formula & symmetry & case & functional & result \\
\hline
Ca4SnPbO8 & P2/m & - & GGA-PBE & m$_{e}$* 0.43 m0 \\
Si$_{2}$GeN$_{4}$ & P2$_{1}$/m & - & PET-MAD-S 1.6+D3(BJ) (machine-learned potential) & ΔH$_{f}$ -0.99 eV atom⁻¹ \\
rhenium & P6$_{3}$/mmc & (0001)-oriented surface, t$_{film}$ = 11.2 Å & EAM (force field) & surface energy 2.25 J m-2 \\
TaMo$_{5}$ & Cmmm & (010)-oriented surface, t$_{film}$ = 13.5 Å & EAM (force field) & surface energy 2.08 J m-2 \\